crystal, space group, case, functional, remark, result
α-cristobalite SiO2(101) with 4.9 single silanols per nm², -, "etch step (*O)3Si(OH) + COF2(g) → (*O)3SiF + COF(OH)(g) (COF2 replacing OH), 1.63 nm² cell", ωB97M-V//r²SCAN+rVV10 with a CCSD(T) cluster correction, r2SCAN+rVV10 missed its lab check on barriers, forward activation barrier starting from the adsorbed reactant 1.42 eV; TS energy relative to separated reactants 1.00 eV; reverse activation energy from the adsorbed products 2.41 eV
elemental ruthenium, P6₃/mmc, "in uniaxial strain normal to (11-20), lateral lattice held", PBEsol, -, tensile Cauchy stress σ at a strain of 1.2% 7.06 GPa; tensile Cauchy stress σ at a strain of 3% 16.3 GPa; tensile Cauchy stress σ at a strain of 6% 28.4 GPa; tensile Cauchy stress σ at a strain of 9% 36.9 GPa